DFT results

In the lab, unstrained NbN (phase not stated) shows a band gap of 0 eV (a metal, no gap). We ran PBE on anti-NiAs-type NbN (-1% biaxial strain in the (0001) plane) and found that its calculated band-gap energy is 0.0 eV.
When Bi1 F8 Ta1 (Cmmm) (at 1.5 GPa) is calculated with vdW-DF-cx, the volume per atom is 13 Å3/atom.
When C1 O8 Si3 (Cmmm) is calculated with PBEsol, the heat of formation is -1.9 eV atom⁻¹.
When ScAlO3 (R3m) is calculated with PBE+D3(BJ), the calculated band-gap energy is 2.8 eV.
We ran LDA on As1 In3 P2 (P3m1) (+2% biaxial strain in the (0001) plane, other dimensions held) and found that its mean distance to the closest neighbouring atom is 2.568 Å, its shortest In–X distance (X in the first shell) is 2.547 Å and its longest In–neighbour distance in the first coordination sphere is 2.635 Å.
When Ge2 Sb1 Sc1 Te5 (P3m1) is calculated with LDA, the volume per atom is 28 Å3/atom.
We ran PBE on Bi1 C3 In1 N6 (R3c) and found that its calculated direct band gap is 2.768 eV.
We ran optB86b-vdW on Al1 N2 Sc1 (I41/amd) (remark: doubtful: it includes the strain energy of another functional's geometry) and found that its heat of formation is -1.7 eV atom⁻¹.
When cubic ZnTe (+1% biaxial strain in the (001) plane, other dimensions held) is calculated with r2SCAN+D3(BJ), the ΔE vs. the undeformed cell is 1.440 meV/atom and the ⟨σ∥⟩ (tension positive) is 1.127 GPa.
In experiments on O2 Si1 (phase not stated), the band gap is 9.0 eV (indirect). We ran PBE0 on O2 Si1 (P213) and found that its calculated band-gap energy is 8.2 eV.
We ran WC on C3 Si3 Sn2 (Cm) (+0.75% uniaxial strain along [001]) and found that its calculated band-gap energy is 0.0 eV.
When NiO (Fm-3m) (+1.2% biaxial strain in the (001) plane) is calculated with LDA (VWN) (remark: not the ground state; doubtful), the net magnetization is 0.0 μB per atom.